Formula, Symmetry, Case, Theory, Result
Ba1 Mg1 Si1, Pnma, "neutral Mg_Ba center, supercell of 24 atoms", DFT-r2SCAN, "avg. 1NN radial relaxation around the defect (+ outward, − inward) -0.060 Å; maximum atomic displacement in the host lattice 0.229 Å"
O9 Te4, R3̄, "Cu_Te center (6-fold site), 1/8 substitution", r2SCAN+rVV10, "a-axis length 9.275 Å; unit-cell edge length c 14.05 Å; doped-site bond distance d_avg, averaged over the 6 nearest neighbours 1.904 Å; change in average atomic volume -3.404 %"